First-principles data

DFT (r2SCAN) gives beta-Li3N (space group P63/mmc, #194) a compression modulus of 71 GPa.
r2SCAN+rVV10 gives orthorhombic GaTi2VO8 (space group Pmma, #51) a compression modulus of 184 GPa.
DFT (r2SCAN) gives trigonal AlZrTe2 (space group P-3m1, #164) a compression modulus of 32 GPa.
r2SCAN+rVV10 predicts that rhombohedral AlSiS3 (space group R-3, #148) has a compression modulus of 44 GPa.
DFT (r2SCAN) predicts that monoclinic Sr2ZnTeO6 (space group P21/c, #14) has a compression modulus of 139 GPa.
DFT (r2SCAN) gives tetragonal YPt5Si (space group P4/mmm, #123) a compression modulus of 203 GPa.
DFT (r2SCAN) gives hexagonal Mg2ZnBN3 (space group P63/mmc, #194) a compression modulus of 119 GPa.
DFT (r2SCAN) predicts that PdInSb (space group Cmce) has a compression modulus of 92 GPa.